First-principles data

Compound; Symmetry; Case; Functional; Calculated largest E_g near the Fermi energy [eV]; Calculated gap between the highest occupied and lowest unoccupied levels [eV]
Si3Ge2Sn; P3m1, No. 156; +1% biaxial strain in the (0001) plane, indexed on the ordered cell; HSE06; 0.750; 0.750